| compound | space group | system | method | result |
|---|---|---|---|---|
| CsF₃Mg | Pm3̄m | started as I4/mcm | r2SCAN+D3(BJ)-ATM | energy per atom referenced to the Pm3̄m structure 0.00 meV atom⁻¹ |
| PuSb | P6₃/mmc | - | GGA-PBEsol | energy per atom referenced to the Pm3̄m structure 103.2 meV atom⁻¹; Poisson's ratio ν_H in the Hill approximation 0.330; longitudinal wave velocity of the polycrystalline aggregate 2.943 km/s; aggregate shear-wave velocity V_S 1.482 km/s; Debye temperature derived from elastic moduli 159.3 K |